O2 Sc5 in C2/m, partner: Ni(111), face: (1 0 -1) by r²SCAN+rVV10 -> work of adhesion to Ni(111) (r2SCAN+rVV10) 4.11 J m⁻²
C2 Nb1 Ti1 in R3̄m by r²SCAN+rVV10 -> work of adhesion to Ni(111) (r2SCAN+rVV10) 3.18 J m⁻², r2SCAN+rVV10 interfacial energy with Ni(111) 1.20 J m⁻², Wad/W_coh with Ni(111) (r²SCAN+rVV10) 0.64
NbO in Pm-3m by r²SCAN+rVV10 -> work of adhesion to Ni(111) (r2SCAN+rVV10) 4.47 J m⁻², Wad/W_coh with Ni(111) (r²SCAN+rVV10) 0.90